Calculated properties

Ag3 Pd2 Ti3 (space group R-3m, #166) / SevenNet-l3i5 (machine-learned potential) / minimum optical phonon frequency ω<sub>min</sub> at the Γ point (imaginary modes negative): 40.84 cm⁻¹
AlZr5C6 (space group C2/m) / PET-MAD-S 1.6 (machine-learned potential) / minimum optical phonon frequency ω<sub>min</sub> at the Γ point (imaginary modes negative): 145.3 cm⁻¹
Be3ZnTe3S (space group Ima2) / HSE12 (remark: doubtful: it includes the strain energy of another functional's geometry) / E − E(R3m ordering): 4.031 meV/atom
Ga3 N6 Sc2 Y1 (space group Cm, #8), constrained to the YSc<sub>2</sub>In<sub>3</sub>N<sub>6</sub> lattice / r²SCAN (remark: doubtful: a control may not isolate what it is meant to, or may not be quite as described) / hole effective mass (harmonic mean over directions): 0.724 m_0
Co1 Mg1 Ni3 O8 (space group R-3m, #166), +1.5% equibiaxial strain in (11-20) / PET-OMAD-S (machine-learned potential) / volume: 10.3 Å³ per atom
Ba1 Ca1 Co4 Ga8 Mg4 Sr2 (space group I4/mmm, #139) / GGA-PBEsol / average DOS within approximately ±0.4 eV of the Fermi level: 0.559 states/eV per atom
Cd1 Se4 Te2 Zn5 (space group P31m, #157), -0.8% equibiaxial strain in (0001) / GGA-PBEsol / volume: 24.8 Å³ per atom
Ga3 Hf1 Zn3 (space group R-3m, #166), -1.5% equibiaxial strain in (0001) / r²SCAN / a-axis length: 5.420 Å / cell length c: 14.28 Å / ρ: 8.006 g cm⁻³ / mean NN distance: 2.710 Å / shortest Hf–X distance (X in the first shell): 2.710 Å / largest Hf–ligand distance in the first coordination shell: 2.848 Å
Co2 Cu1 Pt1 (space group Pmmm, #47) / GGA-PBEsol / average DOS within approximately ±0.2 eV of the Fermi level: 1.096 states/eV per atom / mean Fermi velocity ⟨v<sub>F</sub>⟩: 2.628 10⁵ m/s / spin polarisation near the Fermi level: -70.22 % / isotropic shear modulus μ (Hill approximation): 101.2 GPa / Young's modulus E in the Hill approximation: 263.7 GPa / largest local magnetic moment (spin contribution): 1.698 μ_B
Ge1 Ir1 Ta1 (space group P-43m, #215) / r²SCAN+SOC / ΔE<sub>f</sub>: -0.39 eV per atom
Al1 As1 In2 N2 (space group P3m1, #156), -1% equibiaxial strain in (0001) / r²SCAN / a-axis length: 3.611 Å / cell length c: 18.38 Å / ρ: 5.753 g cm⁻³ / mean NN distance: 2.113 Å / shortest As–X distance (X in the first shell): 2.341 Å / largest As–ligand distance in the first coordination shell: 2.665 Å
In2 Se1 (space group P6<sub>3</sub>/mmc, #194) / GGA-PBEsol / volume: 26.9 Å³ per atom
Cu4 Hf3 Ta1 (space group P4/mmm, #123) / MACE-MPA-0 (machine-learned potential) / elastic modulus C<sub>44</sub>: 69.54 GPa / Voigt-Reuss-Hill Poisson ratio ν<sub>VRH</sub>: 0.382
Al1 Br4 Cu1 (space group I-4, #82) / GGA-PBEsol (remark: without LO-TO splitting) / highest phonon wavenumber at q = 0 (without LO–TO splitting): 379 cm⁻¹
Hf4 N2 O5 (space group I4cm, #108) / MACE-MPA-0 (machine-learned potential) / minimum optical phonon frequency ω<sub>min</sub> at the Γ point (imaginary modes negative): 89.07 cm⁻¹
O8 Pb2 Sn3 (space group C2/m, #12) / revTPSS (remark: doubtful) / hole effective mass (harmonic mean over directions): 1.125 m_0